First-principles data

Ge2SiC in No. 187 was studied in LDA (remark: doubtful), where its density of states within about 0.2 eV of the Fermi energy equals 0.184 states/eV per atom. Li3SnC2 in Imm2 was studied in PBEsol, where its theoretical minimum direct band gap equals 0.823 eV. A sheet of VW2S3Se3 was studied in r²SCAN (remark: doubtful), where its ionization potential (IP) equals 5.70 eV. ZrV2IrSi4 in Pm was studied in PBE, where its theoretical band-gap energy equals 0.00 eV. Within SevenNet-0 (machine-learned potential), LuGdO3 in No. 156 is found to have an elastic stiffness constant C44 of 69.32 GPa, a ν_VRH of 0.396, a longitudinal wave velocity of the polycrystalline aggregate of 4.502 km s⁻¹, an isotropic aggregate VS of 1.871 km s⁻¹ and a Debye characteristic temperature from elastic data of 264.1 K. Sn5Li13 in No. 164 was studied in PBE, where its density of states within about 0.4 eV of the Fermi energy equals 0.188 states/eV per atom. Within MACE-MPA-0 (machine-learned potential), Sc2GaAlO6 in R3 is found to have a lowest q = 0 optical phonon frequency ν_opt (minus sign if imaginary) of 183.6 cm⁻¹. Within PET-OMat-S (machine-learned potential), Ti2ZrN3 in No. 164 (at p = 7.5 GPa) (remark: without LO-TO splitting) is found to have a highest optical phonon frequency at Γ of 581 cm⁻¹. Within PBEsol, Ga2Fe6C in No. 123 (biaxially strained by -2.4% in the (100) plane) is found to have a V/N of 10.7 Å³ per atom. Within r²SCAN, Zr5HfC3N3 in No. 8 is found to have a theoretical band-gap energy of 0.00 eV. Within PBEsol+U, ordered PbZr0.5Ti0.5O3 in No. 160 is found to have a V/N of 13.3 Å³ per atom. ordered Sb2S1.5Te1.5 in No. 12 (under uniaxial strain of +2.4% in the [001] direction) was studied in PBE+D3(BJ), where its ΔE vs. the undeformed cell equals 2.582 meV/atom and its axial stress under uniaxial loading (tensile positive) equals 1.246 GPa. Within GFN1-xTB (tight binding), SnSi2Ge3 in P3m1 (+0.8% uniaxial strain along [1-100]) is found to have a ΔE vs. the undeformed cell of 0.400 meV/atom and an axial stress under uniaxial loading (tensile positive) of 0.665 GPa. CuPt-ordered In0.5Ga0.5Sb in No. 160 was studied in PBE (remark: doubtful), where its Voigt–Reuss–Hill shear modulus equals 21.80 GPa, its E_Hill equals 55.28 GPa, its ν_VRH equals 0.268, its empirical Vickers hardness estimate equals 3.291 GPa, its longitudinal wave velocity of the polycrystalline aggregate equals 3.588 km s⁻¹ and its isotropic aggregate VS equals 2.020 km s⁻¹. NiMn in No. 166 (in the unit cell of MoNi) was studied in PBE, where its theoretical band-gap energy equals 0.00 eV. As measured, unstrained NiMn (L1_0, P4/mmm) has a band gap of 0 eV (a metal, no gap). Sn2TiS5Se in No. 156 (under uniaxial strain of +2.25% in the [0001] direction) was studied in HSEsol (remark: doubtful: the step to a band edge, which was taken from another method's bands, may not hold here), where its theoretical band-gap energy equals 0.63 eV.